[DFT-r2SCAN] PdAs2O6(10-10) surface in P-31m, terminated by 2 O over As: moment within spheres of topmost atoms (Pd) = 0.01 μB
[DFT-r2SCAN] GdAlO3 perovskite(100) surface, terminated by 2 O over Gd, Al2O2, Gd, 2 O, 2 O, Gd and Al2O: moment within spheres of topmost atoms (Gd) = 6.83 μB
[DFT-r2SCAN] GeV2O6(01-1) surface in P-1, terminated by a half layer of O over VO: moment within spheres of topmost atoms (V) = 0.73 μB
[DFT-r2SCAN] NbCo2B(011) surface in P21/c, terminated by B over Co: moment within spheres of topmost atoms (Co) = 1.45 μB